Calculated properties

Calculations on Ba3MoTc2O9 (space group C2/m) with r2SCAN+U yield a max. atomic moment of 1.49 μB and a magnetic polarization J of 0.00 T. With DFT (r2SCAN), we obtain for Cu2Ti3P4 (space group #164) a magnetization M of 0.0 μB per atom. Calculations on AlNiZr (space group #189) with DFT (PBE) yield a cell volume per atom of 16 Å^3/atom. Calculations on MnCoBaOSe2 (space group #11) with DFT (r2SCAN) yield a formation energy of -1.5 eV/atom. Calculations on lithium antimonate (space group #148) with an optimally tuned hybrid with spin-orbit coupling yield a calculated VBM–CBM gap of 6.1 eV. With r2SCAN+D4, we obtain for mercury(II) bromide iodide (space group #7) a cell volume per atom of 37 Å^3/atom. Calculations on AuNi3As8 (space group #148) with DFT (r2SCAN) yield a volumetric mass density of 8.01 g/cc, a decomposition energy (negative if stable) of 20 meV/atom, an atomization energy per atom of 3.56 eV/atom and a total DOS at the Fermi energy of 0.29 per eV per atom. Calculations on ZrSe2S (space group P21/m) (gap: HSE06, wavelength: 589, thickness: 500) with r2SCAN+rVV10 with independent particles and HSE06's gap, where absorption reaches 1 per μm (remark: by direct transitions alone, 0.38 eV above the indirect gap) yield an E(α = 1 μm⁻¹) of 1.66 eV.